sixfold-coordinated site on ScF3(100), reaction Sc(acac)* + F* + Hacac(g) → Sc(acac)2* + HF(g) at a top Sc atom (originally bonded to 6 F), 1.62 nm² cell
functional: RPBE//r2SCAN+rVV10
remark: not checked against measurements; a state may be metastable; crowded by its periodic images
energy change on ligand uptake: 1.27 eV